Formula  Method  Enthalpy of formation [eV atom⁻¹]  measured
hexagonal PdTe  PBEsol  -0.4  formation enthalpy -9 kcal/mol, or -0.195 eV/atom (298 K)